First-principles data

Formula & Space group & Theory & Calculated least direct gap [eV] & Calculated band gap with spin-orbit coupling [eV] & Calculated least direct gap with spin-orbit coupling [eV] \\
\hline
PN$_{4}$H$_{8}$I & P4/nbm, tetragonal & HSE06 hybrid DFT & 5.21 & 5.07 & 5.07 \\